r2SCAN meta-GGA predicts that one N atom replacing one O atom in a-InGaZnO4 (charge q = -1, nitride species, bond distances in Å: N-Ga 1.88, N-Zn 1.96, N-Zn 1.98, N-Zn 2.06) (remark: a learned potential made the glass) has a largest harmonic vibrational wavenumber with only the defect atoms free to move of 667 1/cm and a net Bader charge of that nitrogen atom of -1.51 e.